Formula  Case  Functional  Remark  Zr 3d5/2 core ionization energy (relative to the vacuum level of the surface with no adsorbate, calibrated using one experimental peak) [eV]
hydroxylated (001) surface of monoclinic ZrO₂ with 7.5 bridging OH groups per nm²  surface Zr atom (bonded to 6 O, and to N of the adsorbate; 1.0 Å below the adsorbate-free surface's top heavy atom) beside the adsorbed product of the step O-H* + Zr(NEtMe)4 → O-Zr(NEtMe)3* + HNEtMe, areal coverage of 0.93 per square nanometer  PBEsol ΔSCF on r2SCAN+rVV10 geometries  its lab check passed, but had no case like this; its calibration, in a metal, may not carry over; the product may have lower forms; less sure for a transition metal in a compound  186.17
low-cristobalite SiO₂ (101) facet terminated by single silanols at 4.9/nm²  Zr atom (in C6H18N3Zr; bonded to 3 N, and to 2 O of the surface) of the adsorbed product of the step O-Zr(NEtMe)3* + NH3 → O-Zr(NH2)(NEtMe)2* + HNEtMe (earlier: Zr(NEtMe)4 binds at O-H and loses NEtMe as HNEtMe), areal coverage of 0.61 per square nanometer  r2SCAN ΔSCF on r2SCAN+rVV10 geometries  its lab check passed, but had no case like this; its calibration, in a metal, may not carry over; the product may have lower forms; less sure for a transition metal in a compound  186.20
pristine p(2×2)-reconstructed Ge(100) with buckled dimers  Zr atom (in C6H18N3Zr; bonded to 3 N, and to 2 Ge of the surface) of the adsorbed product of the step Zr(NMe2)4 → Zr(NMe2)3* + NMe2*, areal coverage of 0.78 per square nanometer  PBEsol ΔSCF on r2SCAN+rVV10 geometries  its lab check passed, but had no case like this; its calibration, in a metal, may not carry over; the product may have lower forms; less sure, as electrons probably drifted into a level that the hole pulls down; less sure for a transition metal in a compound  185.05
a-InGaZnO₄ (6.9 OH/nm²)  Zr atom (in C7H12NOZr; bonded to O, N and 5 C, and to 2 O of the surface) of the adsorbed product of the step O-Zr(C5H5)(NMe2)2* + H2O → O-Zr(C5H5)(NMe2)(OH)* + HNMe2 (earlier: ZrCp(NMe2)3 binds at O-H and loses NMe2 as HNMe2), areal coverage of 0.86 per square nanometer  HSE06 ΔSCF on r2SCAN+rVV10 geometries  its lab check passed, but had no case like this; one small patch, and a learned potential made the glass; the surface is metastable, as it has a lower form; its calibration, in a metal, may not carry over; the product may have lower forms; less sure for a transition metal in a compound  185.97
hydroxylated (001) surface of monoclinic HfO₂ with 7.6 bridging OH groups per nm²  Zr atom (in C8H26N4Zr; bonded to 4 N, and to 2 O of the surface) of reacted Zr(NMe2)4 (turned into C8H26N4Zr (with H2 from the slab, on O)), areal coverage of 0.95 per square nanometer  r2SCAN ΔSCF on r2SCAN+rVV10 geometries  its lab check passed, but had no case like this; its calibration, in a metal, may not carry over; other products may be lower; less sure for a transition metal in a compound  186.44